Computed values

When Y3NiIn2Ga3 in P-62m is calculated with r2SCAN meta-GGA, the nearest-neighbour bond length d(Ni–Ga) is 2.68 Å, the nearest-neighbour bond length d(Y–Ni) is 2.74 Å and the nearest-neighbour bond length d(In–Ga) is 2.85 Å.

When LaZn13 in Fm-3c is calculated with r2SCAN meta-GGA, the unscreened free-electron (Drude) plasma energy is 4.34 eV, the lowest bulk plasmon energy is 12.48 eV, the −Re(ε)/Im(ε) at a wavelength of 633 nm is 0.04, the fraction of incident sunlight absorbed by an opaque specimen is 34 %, the visible transmittance T_vis at a film thickness of 10 nm is 10 % and the mean imaginary part of the interband dielectric function from 800 to 2500 nm is 38.

We ran HSE06 hybrid DFT on Cs2NaErF6 double perovskite (remark: 4f levels left out) and found that its computed band gap is 9.30 eV.

We ran r2SCAN+U on NaCu2SnF8 in Cmmm and found that its Drude plasma energy ħΩ_p is 0.62 eV, its root-mean-square Fermi velocity is 0.82 ×10⁵ m/s, its ρ0 × λ is 113 ×10⁻¹⁶ Ω m², its ωp,min is 0.05 eV, its largest intraband plasma frequency is 1.06 eV and its resistivity–mean free path product along the best axis is 39.7 ×10⁻¹⁶ Ω m².

We ran r2SCAN meta-GGA on Ti2Te3 in C2/m and found that its C11 is 80.1 GPa, its C12 is 32.1 GPa, its C13 is 18.4 GPa, its C22 is 100 GPa, its C23 is 27.6 GPa and its C33 is 90.7 GPa.

We ran r2SCAN+rVV10 on Nb3TeI6Br in P3m1 and found that its formation energy is -0.71 eV atom⁻¹.

When Sc3CoPt2 in Cmmm is calculated with r2SCAN meta-GGA, the C11 is 215 GPa, the C12 is 87.4 GPa, the C13 is 101 GPa, the C22 is 215 GPa, the C23 is 100 GPa and the C33 is 202 GPa.

When half-Heusler DyPtBi is calculated with r2SCAN meta-GGA, the L* (CIELAB colour) is 76, the CIELAB a* is 0.00, the CIELAB b* is -3 and the metric chroma C*ab is 3.

When YPtZn in Pnma is calculated with r2SCAN meta-GGA, the B0 is 113 GPa.

When Li2Mg3Ir2Al in P-4m2 is calculated with r2SCAN meta-GGA, the width of the hyperbolic frequency range is 0.00 eV and the mean imaginary part of the interband dielectric function from 800 to 2500 nm is 33.

We ran r2SCAN meta-GGA on TiNbFeCo in F-43m and found that its magnetic moment is 0.48 Bohr magnetons per atom.

We ran r2SCAN meta-GGA on Ba2YbCu3O7 in Pmmm and found that its magnitude of the Yb spin magnetic moment with spin-orbit coupling is 0.81 Bohr magnetons.

We ran r2SCAN meta-GGA on CaZnSi in P63/mmc and found that its formation energy is -0.53 eV atom⁻¹.

When RbIF4 in C2/c is calculated with r2SCAN + SOC, the VB spin splitting is 0.00 meV, the valence-band linear Rashba/Dresselhaus spin-splitting coefficient is 0.00 eV Å, the CB spin splitting is 0.00 meV and the conduction band spin splitting parameter αc is 0.00 eV Å.

When Rb4UBr7 in C2/m is calculated with HSE06 hybrid DFT, the computed direct band gap is 2.65 eV.

We ran r2SCAN meta-GGA on Pt4Ge3Si in Pm and found that its abs. cross section per particle volume (small sphere in water, 400–700 nm) is 11 μm²/μm³ and its abs. cross section per particle volume (small sphere in water, 700–1350 nm) is 6.5 μm²/μm³.